Calculated properties

compound; symmetry; system; method; result
low quartz (SiO2); -; Li_i–C_Si, charge +1, C2 symmetry; PBEsol at r²SCAN's lattice; mean distance from C to 2 O neighbours (for the defect's C) 1.368 Å
β-Ga2O3; -; C_O–Be_Ga, charge +3, at a 6-fold site of Ga and a 4-fold site of O, C1 but nearly Cs symmetry; r²SCAN; "mean distance from C to 2 O neighbours (for the defect's C) 1.287 Å; bond length Be-O (the shortest at the defect) 1.560 Å; net spin moment 0 μB"
monoclinic HfO2; P21/c, No. 14; Ti_Hf–C_O, charge +4, at a 3-fold site of O, C1 symmetry; r²SCAN; "mean distance from C to 2 O neighbours (for the defect's C) 1.314 Å; net spin moment 0 μB"
monoclinic ZrO2; P21/c, No. 14; Mg_Zr–C_O, charge +4, at a 3-fold site of O, C1 symmetry; HSE06 at r²SCAN's lattice; mean distance from C to 2 O neighbours (for the defect's C) 1.259 Å